Calculated properties

crystal & theory & remark & rate constant k(25 °C) per path for hops along the step's lower edge [s⁻¹] & rate constant k(100 °C) per path for hops along the step's lower edge [s⁻¹] & rate constant k(250 °C) per path for hops along the step's lower edge [s⁻¹] & rate constant k(400 °C) per path for hops along the step's lower edge [s⁻¹] \\
\hline
individual Pt adatom at the Rh(111) B-step with triangular microfacets & transition-state theory on r2SCAN+rVV10 with PBEsol's prefactor & this method missed its lab check on barriers; the slab's magnetism may be an artefact & 0.043 & 23 & 29000 & 1.5e+06 \\